Calculated properties

| Crystal | Symmetry | Theory | Result |
|---|---|---|---|
| Mn7Ga3Al2 | P4/mmm | r²SCAN | largest site-resolved magnetic moment 3.80 μB; magnetization 0.00 T; absolute value of the spin polarization at EF 0.00 %; FM stabilisation energy against the most favourable competing order -69 meV per magnetic atom |
| ZrWS5 | Pmn21 | r²SCAN+rVV10 | E_form -1.16 eV per atom |